First-principles data

ZrGeTeSe3 (space group Cmc21) | r²SCAN+rVV10 | elastic constant C44 22.4 GPa | elastic constant C55 25.7 GPa | elastic constant C66 12.3 GPa
Pd7SnAs2 (space group I4/mmm) | r²SCAN | bulk modulus B0 155 GPa